First-principles data

Crystal, Space group, System, Theory, Remark, Calculated energy gap [eV], experimental value
(10-10) hafnium mononitride surface, P63/mmc, 8.2 Å thick layer, MS2, -, 0.00, "bulk HfN (Fm-3m): band gap = 0 eV (a metal, no gap)"
(100) CaMn2Ge2 surface, I4/mmm, 7.9 Å thick layer, r2SCAN, -, 0.00, -
Cd3SeTe2, I-4m2, "(100) surface, 6.8 Å film", PBEsol, -, 1.34, -
(100) tetragonal lanthanum oxide chloride surface, P4/nmm, 6.1 Å thick layer, PBE, -, 4.01, -
HfZrCl8, P2, -, PBE0@PBE, -, 5.98, -
(100) GeSiO4 surface, P-421m, 4.3 Å thick layer, HSEsol, -, 4.98, -
AlN, Fm-3m, -, HSE06, -, 5.93, "AlN (hexagonal): band gap = 6.2 eV (300 K, direct)"
(10-10) hexagonal zinc(II) selenide surface, -, 3.4 Å thick layer, rev-vdW-DF2, -, 2.18, "bulk ZnSe (wurtzite, P63mc): band gap = 2.8 eV"
SnSiGe2, P-4m2, -, SCAN, -, 0.20, -
(101) CaFe2P2 surface, I4/mmm, 3.6 Å thick layer, r2SCAN, doubtful, 0.00, -
CuZnS4, P21/c, -, revTPSS, -, 0.00, -
BaCaPd4As4, I4/mmm, -, WC, -, 0.00, -